compound; case; functional; remark; result
amorphous In-Zn oxide (In:Zn = 1:2); "In atom (bonded to 5 O; 3.07 Å from the defect) at interstitial H (charge -1; as a hydroxyl; nearest metals Zn at 2.4 Å, In at 2.4 Å, In at 2.8 Å, Zn at 3.0 Å and In at 3.0 Å)"; LAK on r²SCAN geometries; "such values missed their lab check, which had only other elements; a learned potential made the glass; it may ionize in a larger cell; metals trap two of the electrons, and in HSE06 such forms are almost never as stable as charge +1"; quadrupole coupling C_Q of ¹¹⁵In -78 MHz
amorphous InGaZnO4 (cooled at 3 K/ps); In atom (bonded to 6 O at 2.13 to 2.40 Å), defect-free, quenched sample 1; HSE06 on r²SCAN geometries; "such values missed their lab check, which had only other elements; a learned potential made the glass"; quadrupole coupling C_Q of ¹¹⁵In 161 MHz
a-In-Ga-O (cation ratio In:Ga = 1:2); "In atom (bonded to 5 O; 1.91 Å from the defect) at an O vacancy (charge +2; the missing O was bonded to 1 In and 2 Ga; nearest metals In at 1.9 Å, Ga at 2.0 Å, Ga at 2.1 Å, In at 3.3 Å and In at 3.4 Å)"; r2SCAN; "such values missed their lab check, which had only other elements; a learned potential made the glass; includes a lasting rearrangement of the glass; the sign means little, as η is near 1"; "quadrupole coupling C_Q of ¹¹⁵In -305 MHz; field-gradient asymmetry η 0.95"
a-In-Zn-O (cation ratio In:Zn = 1:3); "In atom (bonded to 5 O; to 6 O without the defect; 2.44 Å from the defect) at an O vacancy holding two H (charge +2; as one H on metal and a hydroxyl; the missing O was bonded to 1 In and 3 Zn; nearest metals Zn at 2.0 Å, Zn at 2.3 Å, Zn at 2.4 Å, In at 2.4 Å and Zn at 3.2 Å)"; r2SCAN; "such values missed their lab check, which had only other elements; a learned potential made the glass"; "quadrupole coupling C_Q of ¹¹⁵In 270 MHz; field-gradient asymmetry η 0.72"
amorphous In2O3; "In atom (bonded to 6 O; 3.76 Å from the defect) at interstitial H (charge -1; as H on metal; nearest metals In at 1.9 Å, In at 2.0 Å, In at 2.9 Å, In at 3.1 Å and In at 3.1 Å)"; LAK on r²SCAN geometries; "such values missed their lab check, which had only other elements; a learned potential made the glass; usually not the lowest form at this charge"; quadrupole coupling C_Q of ¹¹⁵In 183 MHz
a-In–Ga–Zn–O with cation ratio In:Ga:Zn = 3:1:1; In atom (bonded to 6 O at 2.10 to 2.51 Å), defect-free, quenched sample 2; r²SCAN with semicore states; "such values missed their lab check, which had only other elements; a learned potential made the glass"; quadrupole coupling C_Q of ¹¹⁵In -255 MHz
a-In–Ga–Zn–O with cation ratio In:Ga:Zn = 1:1:2; "In atom (with a share of the trapped electrons; neighbours O at 2.16, 2.19, 2.30, 2.56 and 2.57 Å; nearest metal Zn at 2.77 Å; 2.01 Å from the defect) at an O vacancy (charge 0; the missing O was bonded to 2 In and 2 Zn; nearest metals Zn at 1.7 Å, In at 2.0 Å, In at 2.1 Å, Zn at 2.4 Å and In at 3.2 Å)"; LAK on r²SCAN geometries; "such values missed their lab check, which had only other elements; a learned potential made the glass"; "quadrupole coupling C_Q of ¹¹⁵In -306 MHz; field-gradient asymmetry η 0.55"
amorphous In-Ga-Zn oxide (In:Ga:Zn = 2:1:1); "In atom (bonded to 6 O; 3.54 Å from the defect) at interstitial H (charge -1; as H on metal; nearest metals In at 1.9 Å, In at 2.0 Å, Ga at 3.2 Å, Ga at 3.3 Å and In at 3.3 Å)"; HSE06 on r²SCAN geometries; "such values missed their lab check, which had only other elements; a learned potential made the glass; usually not the lowest form at this charge"; quadrupole coupling C_Q of ¹¹⁵In 123 MHz
a-In–Ga–Zn–O with cation ratio In:Ga:Zn = 4:1:1; In atom (bonded to 4 O at 2.03 to 2.08 Å), defect-free, quenched sample 1; HSE06 on r²SCAN geometries; "such values missed their lab check, which had only other elements; a learned potential made the glass"; quadrupole coupling C_Q of ¹¹⁵In 133 MHz
a-In–Ga–Zn–O with cation ratio In:Ga:Zn = 3:1:2; In atom (bonded to 6 O at 2.05 to 2.36 Å), defect-free, quenched sample 2; r2SCAN; "such values missed their lab check, which had only other elements; a learned potential made the glass"; "quadrupole coupling C_Q of ¹¹⁵In -232 MHz; field-gradient asymmetry η 0.82"
a-In-Zn-O (cation ratio In:Zn = 2:1); In atom (bonded to 6 O at 2.12 to 2.43 Å), defect-free, quenched sample 2; r²SCAN with semicore states; "such values missed their lab check, which had only other elements; a learned potential made the glass"; quadrupole coupling C_Q of ¹¹⁵In 314 MHz
a-In–Ga–Zn–O with cation ratio In:Ga:Zn = 5:1:3; "In atom (bonded to 6 O; 3.72 Å from the defect) at interstitial H (charge -1; as H on metal; nearest metals In at 1.8 Å, Ga at 2.0 Å, Ga at 2.6 Å, Zn at 2.8 Å and In at 3.4 Å)"; r2SCAN; "such values missed their lab check, which had only other elements; a learned potential made the glass; usually not the lowest form at this charge"; "quadrupole coupling C_Q of ¹¹⁵In 196 MHz; field-gradient asymmetry η 0.88"